Calculated properties

Calculations on Bi2Te in P-3m1 with r2SCAN+D4 yield an average volume per atom of 35.4 Å³/atom.

With DFT-r2SCAN, we obtain for MgK2Te2 in Cmc21 an electronic dielectric permittivity ε_el (r2SCAN meta-GGA) of 4.15.

With DFT-r2SCAN, we obtain for ScHf4Ag2B8 in P3m1 a net magnetic moment μ of 0.00 μB per atom.

With DFT-r2SCAN, we obtain for Mn2NiAl2B2 in P2/m a calculated bandgap energy of 0.00 eV.

Calculations on Sr3BN3 in P4/mmm (temperature: 900, bands: hse06, carriers: electrons, doping: 19) with strained cells' stresses (r2SCAN) yield a longitudinal modulus used as AMSET input of 100 GPa.

Calculations on Si5C2N4 in P31m (temperature: 300, grain: 20) with Boltzmann equation in the hybrid HSE06 yield a HSE06-BTE ⟨κ_l⟩ at 300 K of 224.38 W m-1 K-1, a phonon thermal conductivity κ_ph in the direction where it is lowest, from the Boltzmann equation with HSE06 at 300 K of 222.54 W m-1 K-1, a ratio of κ_L along the most conductive direction to that along the least conductive at 300 K (Boltzmann transport, HSE06) of 1.02, a HSE06-BTE average phonon linewidth normalized by frequency at 300 K of 0.16 %, an off-diagonal share of the lattice thermal conductivity at 300 K in an HSE06 BTE calculation of 0.24 % and an isotropically averaged κ_ph for 20 nm grains at 300 K at the HSE06 level of 18.5 W m-1 K-1.

Calculations on SnHfO3 in R-3 with the RPA on the rivals' mixture (on r2SCAN's orbitals) yield a RPA energy relative to competing phases of 138 meV/atom.

With r2SCAN+rVV10, we obtain for a (010) slab of Ga3OCl4 in P-1 a surface energy of 0.11 J m-2.

With DFT-r2SCAN, we obtain for La2Ca3C10 in Immm a net magnetic moment μ of 0.00 μB per atom.

Calculations on HgCdSe2 in P-4m2 (temperature: 300) with r2SCAN+rVV10 yield a LTC in the direction of easiest heat flow at 300 K from the phonon Boltzmann equation at the r2SCAN level of 0.75 W m-1 K-1, a direction-averaged phonon thermal conductivity of the isotopically pure crystal at 300 K from the Boltzmann transport equation with r2SCAN of 0.68 W m-1 K-1, a 4ph share of heat-carrying phonon scattering at T = 300 K in vdW-corrected r2SCAN of 48 %, a cutoff MFP giving half of the total lattice thermal conductivity at 300 K by the BTE with the r2SCAN meta-GGA of 4.7 nm, an aa component of the lattice thermal conductivity tensor at 300 K (BTE with r2SCAN force constants) of 0.75 W m-1 K-1 and a κ_ph(300 K) parallel to b from the Peierls–Boltzmann equation at the r²SCAN level of 0.75 W m-1 K-1.

With DFT-r2SCAN, we obtain for the (01-18) surface of MgPo in R-3m a surface energy of 0.34 J m-2.

With DFT-r2SCAN, we obtain for the (111) surface of LiSrO in P4/nmm an electron work function of 2.28 eV.